First-principles data

dimerized Si(100) (2×1) with a monolayer of H, one on each dimer atom, surface Si atom (bonded to 4 Si; 1.2 Å below the surface's top heavy atom; one of 8 alike)
functional: PBEsol ΔSCF on r²SCAN+rVV10 geometries
Si 2p3/2 core ionization energy (vacuum-level reference, calibrated using one measured peak): 104.02 eV
Si 2p3/2 CLS relative to the substrate component: 0.03 eV